First-principles data

According to rev-vdW-DF2, Hg3AsPCl2 (P1) has a computed band gap E_g of 0.7 eV. At the MACE-MPA-0 (machine-learned potential) level, hexagonal Sc3CoAl3Sn2 (P-62m, no. 189) shows a softest optical mode frequency at q = 0 (negative if unstable) of 109.0 cm-1. At the PBEsol+D3(BJ) level, a neutral S vacancy (site 2 of 3) in InGa7Se5S3 (P3m1) (48-atom cell, from the pure elements) (remark: doubtful: it includes the strain energy of another functional's geometry) shows an E_form of 2.4 eV. At the hybrid DFT (HSE06) level, LaY6LuSi8 (Cm) shows a heat of formation of -0.9 eV atom⁻¹. At the r²SCAN+rVV10 level, Fe_Ru in hexagonal Ru2Co3Cu5 (P-6m2, no. 187) (x_Fe = 16.7%) shows a DOS within ~0.4 eV of E_F of 0.688 states/eV per atom, a spin polarisation in the vicinity of the Fermi level of -16.63 %, a total spin magnetic moment of the cell of 17.77 μB and a highest spin moment of any atom of 2.843 μB. At the B1WC level, monoclinic Ga3Al2As4Sb (C2, no. 5) shows a computed band gap E_g of 1.3 eV. According to hybrid DFT (HSE06), a (010)-oriented monoclinic Sc2Pt2Ga3Al surface (Cm, no. 8) (10.5 Å thick film) has a work function of 4.4 eV. At the DFT (r2SCAN) level, Sc_Zr in cubic Ba2ZrTiO6 (Fm-3m, no. 225) (1 out of 4) shows a ΔE_sub of 2.4 eV. According to HISS, As_P in orthorhombic InGaPSb (I212121, no. 24) (1 out of 8) has a computed largest energy gap near the Fermi level of 1.386 eV and a computed highest occupied to lowest unoccupied eigenvalue gap of 1.386 eV. According to MACE-MPA-0 (machine-learned potential), Co_As in enargite Cu3AsS4 (1 out of 4) has a ΔE_sub of -0.2 eV. According to DFT (r2SCAN), a (010)-oriented orthorhombic YScGe2 surface (Pmc21, no. 26) (11.1 Å thick film) has a γ_surf of 1.5 J m-2. At the DFT (PBEsol) level, Zn_Al (site 3 of 8) in orthorhombic Ti2TaMoAl8 (Pmm2, no. 25) (1 out of 16) shows an a-axis length of 3.864 angstrom, a lattice parameter b of 3.979 angstrom, a unit-cell parameter c of 12.00 angstrom, an average distance from the dopant site to its 12 nearest neighbors of 2.803 angstrom and a ΔV_atom/V_atom of -0.369 %. At the MS-PBEl level, Au_Pd (site 3 of 4) in tetragonal WPd9Zn2 (P4/mmm, no. 123) (x_Au = 11.1%) shows a DOS within ~0.4 eV of E_F of 0.516 states/eV per atom. At the PET-OMat-S (machine-learned potential) level, monoclinic Au4Ag2CdSn2 (Cm, no. 8) (remark: doubtful: the cell and its end members may not have kept one structure) shows a mixing energy relative to Au4Ag2Cd3 and Au4Ag2Sn3 in the C2/m structure of 2.743 meV atom⁻¹. According to r²SCAN+D3(BJ)-ATM, V_S× (next to 1 Hf and 2 Zr) in a sheet of ordered Hf0.5Zr0.5S2 (24 atoms per supercell) has a computed largest energy gap near the Fermi level of 1.778 eV and a computed highest occupied to lowest unoccupied eigenvalue gap of 0.000 eV. At the DFT (PBEsol) level, Pd_Ni (site 2 of 2) in rhombohedral Fe3Co2Ni2 (R3m, no. 160) (x_Pd = 25%) shows a DOS within ~0.4 eV of E_F of 1.295 states/eV per atom, a spin polarisation in the vicinity of the Fermi level of -40.08 %, a total spin magnetic moment of the cell of 23.65 μB and a highest spin moment of any atom of 2.666 μB.